Simulation summary

The (11-20) surface of CaLa2Ir [R-3m] (6.2 Å film) was studied in r²SCAN, where its average DOS within approximately ±0.2 eV of the Fermi level equals 1.109 states/eV per atom.
A (1 0 0) slab of TiZr5C6 [C2/m, no. 12] (d_slab = 20.8 Å) was studied in r²SCAN, where its average DOS within approximately ±0.2 eV of the Fermi level equals 0.122 states/eV per atom.